Compound	Case	Theory	Result
gas-phase protolysis MoH2Cp2 + CH3CH(CH3)OH → MoH(CH3CH(CH3)O)Cp2 + H2	-	ωB97X-D3(BJ)	Mo-H distance (reacting bond in the first reactant) 1.67 Å; Mo-H Mayer bond order (reacting bond in the first reactant) 0.84; Hirshfeld charge on the Mo in the first reactant 0.35 e; H-O distance (reacting bond in the second reactant) 0.96 Å; H-O Mayer bond order (reacting bond in the second reactant) 0.98
the gas-phase insertion MoHCp(CO)3 + SiCl2 → Mo(SiHCl2)Cp(CO)3	-	ωB97X-D3(BJ)	Mo-H distance (reacting bond in the first reactant) 1.70 Å; Mo-H Mayer bond order (reacting bond in the first reactant) 0.72; Hirshfeld charge on the Mo in the first reactant 0.30 e
homogeneous gas reaction in which MoCl₄ and GeH₄ swap ligands to yield MoHCl₃ and GeH₃Cl	-	ωB97X-D3(BJ)	Mo-H distance (new bond in the first product) 1.65 Å; Mo-H Mayer bond order (new bond in the first product) 0.98; Hirshfeld charge on the Mo in the first product 0.57 e; Ge-Cl distance (new bond in the second product) 2.15 Å; Ge-Cl Mayer bond order (new bond in the second product) 1.01; Hirshfeld charge on the Ge in the second product 0.33 e
the gas-phase reaction MoH2Cp2 + SiF(OH)(OSiH3)2 → MoH(OSiF(OSiH3)2)Cp2 + H2	second reactant: a molecular model of a silanol beside a fluoride; surface modeled: silica	ωB97X-D3(BJ)	Mo-H distance (reacting bond in the first reactant) 1.67 Å; Mo-H Mayer bond order (reacting bond in the first reactant) 0.84; Hirshfeld charge on the Mo in the first reactant 0.35 e; H-O distance (reacting bond in the second reactant) 0.96 Å; H-O Mayer bond order (reacting bond in the second reactant) 0.93
gas-phase ligand exchange MoH2(EtCp)2 + Zn(C2H5)2 → MoH(C2H5)(EtCp)2 + ZnH(C2H5)	-	ωB97X-D3(BJ)	Mo-H distance (reacting bond in the first reactant) 1.67 Å; Mo-H Mayer bond order (reacting bond in the first reactant) 0.84; Hirshfeld charge on the Mo in the first reactant 0.35 e; Zn-C distance (reacting bond in the second reactant) 1.96 Å; Zn-C Mayer bond order (reacting bond in the second reactant) 0.97; Hirshfeld charge on the Zn in the second reactant 0.48 e